Simulation summary

Task: estimate the r2SCAN result for an O atom (bonded to 2 Ga and 2 Zn; 3.79 Å from the defect) at an O vacancy (charge +2; the missing O was bonded to 1 Ga and 2 Zn; nearest metals Ga at 2.0 Å, Ga at 3.0 Å, Zn at 3.0 Å, Zn at 3.0 Å and Ga at 3.1 Å) in InGaZnO4 (amorphous, quench rate = 270 K/ps) (remark: such values missed their lab check; a learned potential made the glass; includes a lasting rearrangement of the glass).
Answer: ¹⁷O quadrupole coupling C_Q (eQV_zz/h) -2.99 MHz and ηQ 0.42